{"compound": "Al₂Pd", "space_group": "Fm3̄m", "system": "ε_biax = -1% in the (110) plane", "method": "optB88-vdW", "mean density of states in a window of roughly ±0.2 eV centred on EF [states/eV per atom]": 0.386, "⟨vF⟩ [10⁵ m/s]": 10.50}
{"compound": "Co₂RuTa", "space_group": "I4/mmm", "system": "ε_biax = -0.8% in the (001) plane", "method": "LDA (VWN)", "mean density of states in a window of roughly ±0.2 eV centred on EF [states/eV per atom]": 0.845, "⟨vF⟩ [10⁵ m/s]": 3.005}
{"compound": "MnRu2Zn", "space_group": "Fm-3m", "method": "r2SCAN meta-GGA", "remark": "not the ground state; doubtful", "mean density of states in a window of roughly ±0.2 eV centred on EF [states/eV per atom]": 0.786, "⟨vF⟩ [10⁵ m/s]": 3.720, "spin polarization around the Fermi energy [%]": 26.92, "Voigt–Reuss–Hill shear modulus [GPa]": 84.01, "E_Hill [GPa]": 220.3, "elastic stiffness c11 [GPa]": 245.4}
{"compound": "PbMoSe3Te", "space_group": "Pm", "method": "HSE06 hybrid DFT", "mean density of states in a window of roughly ±0.2 eV centred on EF [states/eV per atom]": 0.357}
{"compound": "Co₂MnPb", "space_group": "Fm3̄m", "system": "-1.5% uniaxial strain parallel to [001]", "method": "DFT-LDA", "mean density of states in a window of roughly ±0.2 eV centred on EF [states/eV per atom]": 0.375, "⟨vF⟩ [10⁵ m/s]": 5.067, "spin polarization around the Fermi energy [%]": 63.87, "maximum atom-resolved spin moment [μB]": 3.058}
{"compound": "B2 AlRh", "space_group": "Pm3̄m", "system": "ε_biax = +1.5% in the (001) plane", "method": "LAK", "mean density of states in a window of roughly ±0.2 eV centred on EF [states/eV per atom]": 0.310, "⟨vF⟩ [10⁵ m/s]": 5.117, "strain energy per atom [meV per atom]": 7.031, "average in-plane normal stress (+ tensile, − compressive) [GPa]": 5.425}
{"compound": "BiGaSe₂Te", "space_group": "P3m1", "system": "ε_biax = +1.6% in the (0001) plane", "method": "rev-vdW-DF2", "mean density of states in a window of roughly ±0.2 eV centred on EF [states/eV per atom]": 0.095}
{"compound": "SnTe₄Y₄", "space_group": "C2/m", "system": "ε_biax = +1.5% in the (100) plane", "method": "r2SCAN meta-GGA", "mean density of states in a window of roughly ±0.2 eV centred on EF [states/eV per atom]": 0.049, "strain energy per atom [meV per atom]": 3.218, "average in-plane normal stress (+ tensile, − compressive) [GPa]": 1.058}
{"compound": "AgMgZr", "space_group": "P4/nmm", "method": "HSE06 hybrid DFT", "mean density of states in a window of roughly ±0.2 eV centred on EF [states/eV per atom]": 0.281, "Voigt–Reuss–Hill shear modulus [GPa]": 42.47, "E_Hill [GPa]": 105.8, "elastic stiffness c11 [GPa]": 127.4, "elastic stiffness c12 [GPa]": 36.93, "elastic stiffness c13 [GPa]": 53.93}
{"compound": "AgIr₇", "space_group": "Fmm2", "method": "GGA-PBEsol", "mean density of states in a window of roughly ±0.2 eV centred on EF [states/eV per atom]": 1.100}
{"compound": "Ag₃Zr", "space_group": "Pm3̄m", "system": "in the VAg₃ lattice", "method": "DFT-LDA", "mean density of states in a window of roughly ±0.2 eV centred on EF [states/eV per atom]": 1.390, "⟨vF⟩ [10⁵ m/s]": 2.639}
{"compound": "CaNi₂O₄Sr", "space_group": "I4/mmm", "method": "AM05", "mean density of states in a window of roughly ±0.2 eV centred on EF [states/eV per atom]": 0.755, "spin polarization around the Fermi energy [%]": -62.84, "maximum atom-resolved spin moment [μB]": 0.511}
{"compound": "AgZnGa2", "space_group": "Cmcm", "method": "r2SCAN meta-GGA", "mean density of states in a window of roughly ±0.2 eV centred on EF [states/eV per atom]": 0.277}
{"compound": "In₂Pd₃", "space_group": "Fddd", "system": "in the Au₃In₂ lattice", "method": "AM05", "mean density of states in a window of roughly ±0.2 eV centred on EF [states/eV per atom]": 0.445}
{"compound": "La₂Pt₄Si₃Ta", "space_group": "P4̄m2", "method": "HSE06 hybrid DFT", "mean density of states in a window of roughly ±0.2 eV centred on EF [states/eV per atom]": 0.480}
{"compound": "Ir2Co3PtAl2", "space_group": "Pmmm", "method": "r2SCAN+rVV10", "mean density of states in a window of roughly ±0.2 eV centred on EF [states/eV per atom]": 0.481, "spin polarization around the Fermi energy [%]": -40.31, "maximum atom-resolved spin moment [μB]": 1.971}
{"compound": "Hf₅Se₄", "space_group": "I4/m", "method": "TM", "mean density of states in a window of roughly ±0.2 eV centred on EF [states/eV per atom]": 0.435}
{"compound": "Au₅Zn", "space_group": "P6̄2m", "system": "-1.5% [0001] uniaxial strain, lateral dimensions fixed", "method": "GGA-PBEsol", "mean density of states in a window of roughly ±0.2 eV centred on EF [states/eV per atom]": 0.276, "strain energy per atom [meV per atom]": 2.774, "tension-positive uniaxial stress [GPa]": -3.222}
{"compound": "HfInS₂", "space_group": "R3̄m", "method": "mBEEF", "mean density of states in a window of roughly ±0.2 eV centred on EF [states/eV per atom]": 0.402, "⟨vF⟩ [10⁵ m/s]": 6.138}
{"compound": "CrNNb", "space_group": "P4/nmm", "method": "revTPSS", "mean density of states in a window of roughly ±0.2 eV centred on EF [states/eV per atom]": 0.371}
{"compound": "NbPSe", "space_group": "P4/nmm", "method": "HSE06 hybrid DFT", "mean density of states in a window of roughly ±0.2 eV centred on EF [states/eV per atom]": 0.369}
{"compound": "IrRu7", "space_group": "Fm-3m", "method": "WC", "mean density of states in a window of roughly ±0.2 eV centred on EF [states/eV per atom]": 0.965}
{"compound": "NiB4", "space_group": "R-3m", "method": "DFT-LDA", "mean density of states in a window of roughly ±0.2 eV centred on EF [states/eV per atom]": 0.174}
{"compound": "Al₅Co₂Ru₃", "space_group": "R3̄m", "system": "under 12 GPa pressure", "method": "GGA-PBEsol", "mean density of states in a window of roughly ±0.2 eV centred on EF [states/eV per atom]": 0.621}
{"compound": "Co₂Sc₃Zn", "space_group": "P4/mmm", "method": "r2SCAN-L", "remark": "not the ground state; doubtful", "mean density of states in a window of roughly ±0.2 eV centred on EF [states/eV per atom]": 0.605}
{"compound": "Nb2AlC MAX phase", "space_group": "P63/mmc", "method": "LAK", "mean density of states in a window of roughly ±0.2 eV centred on EF [states/eV per atom]": 0.352}
{"compound": "CoNi₂Pb", "space_group": "F4̄3m", "system": "in the Ni₂CoSn lattice", "method": "r2SCAN meta-GGA", "mean density of states in a window of roughly ±0.2 eV centred on EF [states/eV per atom]": 0.855, "⟨vF⟩ [10⁵ m/s]": 4.025, "spin polarization around the Fermi energy [%]": -50.01, "maximum atom-resolved spin moment [μB]": 1.665}
{"compound": "Ti2Nb7", "space_group": "C2/m", "system": "at 2 GPa", "method": "r2SCAN+SOC", "mean density of states in a window of roughly ±0.2 eV centred on EF [states/eV per atom]": 1.450}
{"compound": "Nb5VCoAu", "space_group": "Pmm2", "method": "GGA-PBEsol", "mean density of states in a window of roughly ±0.2 eV centred on EF [states/eV per atom]": 1.208}
{"compound": "Al₂Ni₃PdTi₂", "space_group": "P3m1", "method": "GGA-PBEsol", "mean density of states in a window of roughly ±0.2 eV centred on EF [states/eV per atom]": 0.708}
{"compound": "N₅SiZr₄", "space_group": "R3̄m", "system": "under 4 GPa pressure", "method": "r2SCAN meta-GGA", "mean density of states in a window of roughly ±0.2 eV centred on EF [states/eV per atom]": 0.332}
{"compound": "N₃TaW₂", "space_group": "R32", "method": "optB88-vdW", "mean density of states in a window of roughly ±0.2 eV centred on EF [states/eV per atom]": 0.475}